HSE06 predicts that Sr4PbO6 (space group R-3c) has a strong-absorption edge at α = 10 × 10⁴ cm⁻¹ of 4.290 eV, a reflectivity at 589 nm of 10.88 %, an index of refraction at 589 nm of 1.985, an imaginary refractive index (589 nm) of 0.000, an index of refraction at 193 nm of 2.322 and an imaginary refractive index (193 nm) of 0.249. r2SCAN predicts that MgAg2SnSe4 (space group C2) has a strong-absorption edge at α = 10 × 10⁴ cm⁻¹ of 1.823 eV, a reflectivity at 589 nm of 29.62 %, an index of refraction at 589 nm of 2.900, an imaginary refractive index (589 nm) of 1.128, an index of refraction at 193 nm of 2.105 and an imaginary refractive index (193 nm) of 1.649.